DFT results

| Formula | Symmetry | Case | Theory | E_vac − E_F [eV] |
|---|---|---|---|---|
| hexagonal Mn5Ge3 | No. 193 | (0001)-oriented surface | DFT (r2SCAN) | 3.99 |
| tetragonal Ta2GaSb3 | No. 115 | (1 1 1)-oriented surface | DFT (r2SCAN) | 4.37 |
| DyTcFe | Imma | (001) surface | DFT (r2SCAN) | 3.38 |
| tetragonal Tb5Tl3 | No. 140 | (2 1 1)-oriented surface | DFT (r2SCAN) | 3.01 |